DFT results

We ran r2SCAN+rVV10 on the reaction Si-H + HCl → Si-Cl + H2 of one molecule with one Si-H bond in a-Si:H with 10 at.% H (H12Si108 model) (at one 1.5 Å bond picked as typical, with the attacked Si bonded to H at 1.50, Si at 2.33, Si at 2.35 and Si at 2.48 Å, and the leaving H to 1 Si, with the molecule beside it, before it reacts) (remark: a learned potential made the glass) and found that its distance between the attacked Si and the leaving H is 1.54 Å, its Si···Cl separation of the attacked centre and the guest molecule's Cl is 3.12 Å, its d(Cl_molecule–H_transferred) is 1.33 Å and its r(H···H) between the transferring and leaving atoms is 1.35 Å.